Computed values

Q: What does LDA give for the (110) surface of CdS [P42/mnm] (7.5 Å film)?
A: The electron work function is 5.11 eV.
Experiment gives CdS (wurtzite, P63mc) a work function of 4.4 eV (n-type).

Q: What does HSE12 give for the (11-20) facet of rhombohedral CdSnCl6 [R-3] (9.4 Å film)?
A: The calculated E_g (direct) is 2.925 eV.

Task: estimate the r2SCAN result for tetragonal Ba2YAg3Bi4 [P-4m2].
Answer: length of lattice vector a 5.027 Å and lattice constant c 12.38 Å

Q: What does r2SCAN give for N substituting for O in Ag5Pb2O6 [P-31m] (1 in 12)?
A: The length of lattice vector a is 5.942 Å, the lattice constant c is 6.437 Å, the average distance from the dopant site to its 4 nearest neighbors is 2.164 Å and the relative change in volume per atom is -0.922 %.

Task: estimate the LAK result for a neutral Mg vacancy in NiAs-type MgSe [P63/mmc] (36-atom cell, Se-rich) (remark: doubtful: it includes the strain energy of another functional's geometry).
Answer: defect formation energy 1.89 eV

Q: What does MEAM (force field) give for orthorhombic Cr5Fe3 [Cmmm]?
A: The Voigt–Reuss–Hill shear modulus is 102.2 GPa, the Young's modulus E in the Hill approximation is 258.9 GPa, the Hill-averaged Poisson ratio is 0.267, the speed of sound (longitudinal, polycrystalline) is 6.558 km s⁻¹, the v_t (polycrystal) is 3.698 km s⁻¹ and the elastic-constant Debye temperature T_D is 536.8 K.

Task: estimate the r2SCAN result for the (001) facet of tetragonal LaAu4 [I4/mmm] (7.2 Å film).
Answer: γ_surf 0.85 J/m^2

Task: estimate the r2SCAN+D3(BJ) result for monoclinic Nb14AlB13 [C2].
Answer: density of states within about 0.4 eV of the Fermi energy 0.238 states/eV per atom

Task: estimate the TPSSh result for Au_Ru (site 1 of 2) in monoclinic PtRu2NiGe4 [Pm] (12.5% Au) (remark: doubtful: the moment doesn't fit the electron count, so bands are partly filled on this k-mesh).
Answer: calculated ε(lowest unoccupied) − ε(highest occupied) 0.000 eV, total spin moment per cell 1.25 Bohr magnetons and largest atomic spin magnetic moment 0.347 Bohr magnetons

Task: estimate the MS-PBEl result for Pb_Bi in cubic Bi2Pd [Pa-3] (1 in 16).
Answer: density of states within about 0.4 eV of the Fermi energy 0.484 states/eV per atom

Task: estimate the MACE-MPA-0 (machine-learned potential) result for monoclinic Ba2AlSnAs [P21/m].
Answer: Voigt–Reuss–Hill shear modulus 12.84 GPa, Young's modulus E in the Hill approximation 32.74 GPa, Hill-averaged Poisson ratio 0.275, speed of sound (longitudinal, polycrystalline) 3.030 km s⁻¹, v_t (polycrystal) 1.688 km s⁻¹ and elastic-constant Debye temperature T_D 168.7 K

Task: estimate the LDA result for orthorhombic IrCoRhAl4 [Amm2].
Answer: ΔH_f -0.79 eV/atom

Q: What does LDA give for cubic In3Te4 [P-43m]?
A: The density of states within about 0.4 eV of the Fermi energy is 0.447 states/eV per atom.

Task: estimate the PET-OMAD-S (machine-learned potential) result for monoclinic PdPt7Zn3 [Cm].
Answer: cell volume per atom 14.5 Å³ per atom

Task: estimate the HISS result for the (100) facet of orthorhombic TaMoO4 [Cmmm] (6.9 Å film).
Answer: electron work function 4.14 eV

Q: What does r2SCAN give for monoclinic Au6Sn2Bi [C2/c]?
A: The density of states within about 0.4 eV of the Fermi energy is 0.361 states/eV per atom.